Simulation summary

According to r2SCAN+rVV10, the SnS-type phase of monolayer SnS (at +4% strain along the armchair axis with the other axis held, uniform polarization reversal at fixed lattice, s is the path length over all atoms) (remark: not checked against measurements) has an energy at s = 0.16 Å relative to the initial state of 33.0 meV per 4-atom cell, an energy at s = 0.35 Å relative to the initial state of 117.6 meV per 4-atom cell, an energy at s = 0.56 Å relative to the initial state of 171.1 meV per 4-atom cell, an energy at s = 0.8 Å relative to the initial state of 125.4 meV per 4-atom cell and an energy at s = 1.01 Å relative to the initial state of 103.1 meV per 4-atom cell.